w-GaN:Sc with Sc at 50% of cation sites, (0001) film, -1% biaxial strain, one Ga24Sc24N48 SQS | r2SCAN meta-GGA (remark: not checked against measurements) | kt²: 15.4 %
w-BeO:Mg with Mg at 4.17% of cation sites, zero pressure, one Be46Mg2O48 SQS | r2SCAN+rVV10 (remark: not checked against measurements) | kt²: 0.7 %
w-Zn0.67Mg0.33O:Be with Be at 8.33% of cation sites, zero pressure, one Zn28Mg16Be4O48 SQS | r2SCAN+rVV10 (remark: not checked against measurements) | kt²: 12.7 %
w-ZnO:Ca with Ca at 16.7% of cation sites, zero pressure, one Zn40Ca8O48 SQS | r2SCAN meta-GGA (remark: not checked against measurements) | kt²: 15.0 %
wurtzite AlN co-doped with Zn (4.17% of cation sites) and Hf (4.17% of cation sites), zero pressure, one Al44Zn2Hf2N48 SQS | HSE06 hybrid DFT (remark: the same calculation in r2SCAN+rVV10 missed its lab check) | kt²: 8.4 %
wurtzite ZnO with Be on 4.17% of the cation sites, stress-free, one quasi-random Zn46Be2O48 cell | DFT (PBEsol) (remark: not checked against measurements) | kt²: 6.6 %
wurtzite AlN with Gd on 16.7% of the cation sites, (0001) film at +3% biaxial strain, one quasi-random Al40Gd8N48 cell | DFT-LDA (remark: the same calculation in r2SCAN+rVV10 missed its lab check) | kt²: 17.8 %
wurtzite AlN with Mg on 4.17% of the cation sites and V on 2.08% of the cation sites, stress-free, one quasi-random Al45Mg2VN48 cell | r2SCAN+rVV10 (remark: this method missed its lab check) | kt²: 7.2 %